When the (010) surface of Ag2TeS2Se (space group Cmc21) (12.6 Å film) is calculated with HSE06, the surface energy is 0.00 J/m2.
When Cl substituting for Te (next to 3 In) in AgIn2Te3I (space group Cm) (16.7% Cl) is calculated with r²SCAN+SOC, the theoretical gap between filled and empty levels is 0.000 eV.
When the (11-20) surface of CoRhF6 (space group R-3) (9.9 Å film) is calculated with GGA-PBEsol, the surface energy is 0.82 J/m2.
When CaMg5Cu2 (space group Immm) is calculated with LDA, the energy of formation is -0.06 eV/atom.
We ran HSE06 on the point defect Ru$_{Si}$ in yttrium disilicide (space group P6/mmm, hexagonal) (1-in-16 replacement) and found that its density of states within about 0.4 eV of the Fermi level is 0.350 states/eV per atom.
When BaLaGeSn (space group Amm2, orthorhombic) is calculated with r²SCAN, the volume is 33.0 Å³/atom.
When the neutral point defect Ca$_{i}$ in Ca$_6$RhPt (space group Amm2, orthorhombic) (calculated in a cell of 24 atoms) is calculated with r²SCAN, the density of states within about 0.4 eV of the Fermi level is 0.607 states/eV per atom.
When the neutral point defect V$_{Se}$ in Tl$_2$SeCl$_2$Br$_4$ (space group I4/m, tetragonal) (36-atom host supercell, chemical potentials taken from the elemental phases) is calculated with OFR2 (remark: doubtful: it includes the strain energy of another functional's geometry), the defect formation energy is 3.45 eV.
We ran HSE06 on the point defect W$_{Hf}$ in HfZrCTe (space group P$\bar{3}$m1, trigonal) (1-in-8 replacement) and found that its density of states within about 0.4 eV of the Fermi level is 0.239 states/eV per atom.
We ran r²SCAN on the neutral point defect H$_{i}$ in VRh$_6$Al (space group P4/mmm, tetragonal) (calculated in a cell of 32 atoms) and found that its largest shift of a host atom is 0.093 Å.
When the neutral point defect V$_{As}$ (site 3 of 7) in In$_4$GaAl$_2$As$_7$ (space group P1, triclinic) (28-atom host supercell, chemical potentials taken from the elemental phases) is calculated with r²SCAN (remark: doubtful: it includes the strain energy of another functional's geometry), the defect formation energy is 3.75 eV.
When the point defect Ti$_{Sc}$ (9-fold site) in Sc$_5$Si$_2$Sb (space group Fmmm, orthorhombic) (1-in-20 replacement) is calculated with r²SCAN, the substitution energy is -0.19 eV.
When the (10$\bar{1}$1) Pt$_6$Ga$_8$Si surface (space group R$\bar{3}$, rhombohedral) (thickness t = 11.7 Å) is calculated with HSE12s, the density of states within about 0.2 eV of the Fermi level is 0.240 states/eV per atom.
When the (110) Zr$_2$CrZn surface (space group P4/mmm, tetragonal) (thickness t = 9.2 Å) is calculated with HSE06, the work function is 4.05 eV.
When the point defect As$_{Se}$ (next to 3 Bi) in Ba$_2$Bi$_2$Se$_5$ (space group P$\bar{3}$m1, trigonal) (1-in-20 replacement) is calculated with SCAN, the theoretical widest gap near the Fermi level is 0.216 eV and the theoretical gap between filled and empty levels is 0.165 eV.
When a neutral Mg vacancy in Mg3Ir2PtIn3 (space group P-62m) (27-atom cell) is calculated with HSE06, the density of states within about 0.4 eV of the Fermi level is 0.359 states/eV per atom.
When Mg$_2$Pt$_5$Cu (space group I4/mmm, tetragonal) is calculated with r²SCAN, the lattice constant a is 5.573 Å and the lattice constant c is 7.637 Å.
When the (110) surface of ScHfCo2 (space group P4/mmm) (6.6 Å film) is calculated with HSE06 (remark: doubtful), the density of states within about 0.2 eV of the Fermi level is 0.348 states/eV per atom.
We ran PET-MAD-S 1.6 (machine-learned potential) on the neutral point defect V$_{Po}$ in Ag$_2$Ga$_2$Se$_3$Po (space group C2, monoclinic) (32-atom host supercell, chemical potentials taken from the elemental phases) and found that its defect formation energy is 1.48 eV.
When H$_8$Mn$_4$P$_4$SO$_{19}$ (space group P1, triclinic) is calculated with PBEsol+U (remark: not the ground state), the largest spin moment on one atom is 3.950 μB.
When the point defect N$_{O}$ (next to 1 Cu and 2 W) in CuGaW$_2$O$_8$ (space group C2/c, monoclinic) (1-in-32 replacement) is calculated with r²SCAN, the net spin moment of the cell is 1 μB and the largest spin moment on one atom is 0.317 μB.
When Ta$_5$VCo$_{10}$ (space group Immm, orthorhombic) is calculated with r²SCAN (remark: doubtful: it relaxed to a cell whose proportions differ from the given one's by over 8%), the net moment is 0.57 μB/atom.
When a neutral Al-on-In antisite (site 1 of 2) in In3AlAs4 (space group R-3m) (32-atom cell, from the pure elements) is calculated with GGA-PBEsol, the defect formation energy is -0.17 eV.
When the neutral point defect V$_{Cu}$ in Y$_2$MnCuC (space group P4/mmm, tetragonal) (30-atom host supercell, chemical potentials taken from the elemental phases) is calculated with r²SCAN+rVV10 (remark: not the ground state), the defect formation energy is 1.05 eV.
When Au2O3 (space group Fdd2) is calculated with GGA-PBEsol, the mean electron mass is 0.92 m_e.
When Sr$_2$Ag$_6$In (space group P$\bar{3}$m1, trigonal) is calculated with r²SCAN, the energy of formation is -0.24 eV/atom.
When NpAl$_4$ (space group Imma, orthorhombic) is calculated with PBEsol+D3(BJ) (remark: not the ground state; doubtful: it includes the strain energy of another functional's geometry), the energy of formation is 0.12 eV/atom.
We ran HSE06 on the (001) CsAu$_2$F$_7$ surface (space group C2/c, monoclinic) (thickness t = 12.6 Å) and found that its surface energy is 0.07 J/m2.
We ran SevenNet-0 (machine-learned potential) on Ca$_2$Zn$_2$PS$_2$Cl (space group Imm2, orthorhombic) and found that its highest zone-centre vibration of the computed cell is 391.2 cm⁻¹.
We ran r²SCAN on Ba$_8$Au$_5$Ag (space group I$\bar{4}$, tetragonal) and found that its density of states within about 0.4 eV of the Fermi level is 0.792 states/eV per atom.
When the neutral point defect V$_{Si}$ (site 1 of 2) in TiSi$_3$C$_4$ (space group Amm2, orthorhombic) (64-atom host supercell, chemical potentials taken from the elemental phases) is calculated with GGA-PBEsol, the defect formation energy is 4.26 eV.
We ran r²SCAN on In$_2$BiO$_2$ (space group Fmmm, orthorhombic) and found that its density is 8.173 g/cm³, its mean distance to the nearest neighbour is 2.439 Å and its mean distance from In to its 4 nearest neighbours is 2.172 Å.